Calculated properties

| Formula | Space group | Case | Functional | Work function [eV] |
|---|---|---|---|---|
| hexagonal Nb2V3Fe | P63/mmc | (10-10) face, 12.9 Å film | DFT (PBEsol) | 4.27 |
| MgZrNi2 | Fm-3m | (110) surface, 4.4 Å film | DFT (PBEsol) | 3.74 |